Formula; Space group; System; Theory; Remark; Magnetic moment per atom [μ_B/atom]
hexagonal MnFeSi; #189; (10-10) face, 16.4-Å-thick slab; GGA-PBEsol; -; 1.4
tetragonal PrZnSbO; #129; -; HSE06+SOC; -; 0.5
trigonal Fe₂Co₃Pd₃; #156; (11-20) face, 4.0-Å-thick slab; GGA-PBEsol; -; 1.6
Co8Fe4Si3Ge; Pm-3m; -; OFR2; -; 1.4
tetragonal ScFe₄P₂; #136; (001) face, 3.5-Å-thick slab; GGA-PBEsol; -; 1.4
Co2Ge3O8; C2/m; (100) surface, 9.5 Å film; HSE06 hybrid DFT; -; 0.5
DyAgSn; P63mc; -; HSE06 hybrid DFT; -; 1.6
NiI3; R-3; sheet, 2 layers; r2SCAN+D3(BJ); -; 0.3
tetragonal Tl₂MnSiSe₄; #121; (100) face, 7.9-Å-thick slab; HSE06 hybrid DFT; not the ground state; 0.6
orthorhombic ThCrS₃; #62; -; HSE06 hybrid DFT; not the ground state; 0.8
YbFeGe; C2/m; (010) surface, 8.2 Å film; r2SCAN meta-GGA; -; 0.9
tetragonal Sc₅MnCu₄; #123; (101) face, 12.5-Å-thick slab; r2SCAN meta-GGA; -; 0.3
hexagonal Fe₃As; #194; -; HSE06 hybrid DFT; -; 2.1
monoclinic CoPdNi; #12; (100) face, 15.9-Å-thick slab; GGA-PBEsol; -; 1.0
NaCl-type americium monophosphide; -; -; GGA-PBEsol; -; 3.0
Mn5Ga6; Immm; -; r2SCAN meta-GGA; -; 1.5